Calculated properties

MACE-MPA-0 (machine-learned potential) run on InGa5P3As3 in Pm, -1.5% uniaxial strain along [100] finished: volume = 23.0 Å³/atom